Within DFT (PBEsol), the solute Ru on the (111) surface of Rh in Fm-3m (unreconstructed, with the B step (close-packed, with a triangular microfacet), on the vicinal (332) surface with terraces 12.3 Å wide, one Ru per 8.0 Å of step, with Ru as an adatom on the terrace, in an hcp hollow) is found to have a magnetic moment on the Ru atom of 0.0 μB.
The ruthenium impurity atom on the (110) facet of tungsten in Im3̄m, No. 229 (unreconstructed, with the step along [1-11], on the vicinal (5 4 -1) surface with terraces 11.6 Å wide, one Ru per 8.2 Å of step, with Ru in place of a step-edge W atom) was studied in DFT (PBEsol), where its magnetic moment on the Ru atom equals 0.0 μB.